Ti₂Au₆In in C2/m by r²SCAN -> interband contribution to ε_2 at 0.5 eV 50, interband contribution to ε_2 at 0.75 eV 39, interband contribution to ε_2 at 1 eV 36, interband contribution to ε_2 at 1.25 eV 30, interband contribution to ε_2 at 1.5 eV 28, interband contribution to ε_2 at 2 eV 24
C₇H₉ClN₄O₄S in P1̄ by r2SCAN+rVV10 -> electron DOS mass m_de 2.6 m_e, N_C (300 K) 1.1e+20 cm⁻³, energy of the next conduction band above the lowest one 0.21 eV, effective mass (holes) 19 m_e, DOS effective mass m*_DOS (holes) 16 m_e, valence band effective density of states N_v at 300 K 1.6e+21 cm⁻³
YPt₄Al in Cmmm by r²SCAN -> CIE 1976 lightness 81, a* value -1, b* (CIELAB color) 2, CIE 1976 a,b chroma 3
half-Heusler YAuSn in F-43m by r2SCAN shifted to the HSE06 gap -> static index of refraction (electronic only) 4.17, high-frequency dielectric constant 17.4, 589 nm refractive index 5.26, direct absorption edge (α = 1 μm⁻¹) 1.48 eV, calculated absorption onset relative to the band gap 1.29 eV, direct absorption edge (α = 10 μm⁻¹) 1.72 eV
KAlSn₂F₈ in P1̄ by HSE06 -> calculated band gap 5.01 eV
InTiF6 in P-1 by r2SCAN+U -> electron effective mass at 10° from [11̄1] 2.7 m_e, electron effective mass at 9° from [111̄] 2.9 m_e, electron effective mass at 6° from [11̄1̄] 5.5 m_e
CaCuP₂O₇ in P1̄ by r²SCAN -> electron DOS mass m_de 28 m_e, N_C (300 K) 3.6e+21 cm⁻³, separation between the lowest conduction band and the next one of the same spin 0.00 eV, effective mass (holes) 27 m_e, DOS effective mass m*_DOS (holes) 15 m_e, valence band effective density of states N_v at 300 K 1.5e+21 cm⁻³
YRu4Sb12 in Im-3 by r²SCAN -> intraband plasma frequency 1.89 eV, RMS Fermi velocity 2.32 ×10⁵ m/s, ρ_0 × λ 36.6 ×10⁻¹⁶ Ω m²
TaV₃Mn₄ in Pmmm by r²SCAN -> Ta atomic magnetic moment μ(Ta) -0.61 μ_B
GdTa₄O₁₂ in Pm by r2SCAN shifted to the HSE06 gap -> static index of refraction (electronic only) 2.26, high-frequency dielectric constant 5.12, 589 nm refractive index 2.26, static electronic birefringence 0.145, refractive-index anisotropy at 589 nm 0.758, direct absorption edge (α = 1 μm⁻¹) 1.57 eV
TiNb₁₄Sn in P4/mmm by r²SCAN -> Ti 3d partial density of states at the Fermi level per eV per Ti atom 1.35, Nb 4d partial density of states at the Fermi level per eV per Nb atom 1.06, Sn 5s partial density of states at the Fermi level per eV per Sn atom 0.066, Sn 5p partial density of states at the Fermi level per eV per Sn atom 0.26
C₁₄H₁₁N₃O₂S in P1̄ by r2SCAN + SOC -> r2SCAN band gap with spin-orbit coupling 2.02 eV